Computed values

rev-vdW-DF2 gives SiBr2CH3 on (131)-oriented C54 TiSi2 with a mixed Si/Ti terminating layer (crystal axes chosen so that a < b < c) (remark: some starts fell apart, so it may be short-lived) a shortest bond from adsorbate Si to surface Ti of 2.53 Å, a shortest bond from adsorbate Si to surface Si of 2.85 Å, a shortest bond from adsorbate Br to surface Ti of 2.52 Å, a C-H bond length within the adsorbate of 1.10 Å, a C-Si bond length within the adsorbate of 1.89 Å and a longest Si-Br bond length within the adsorbate of 2.64 Å.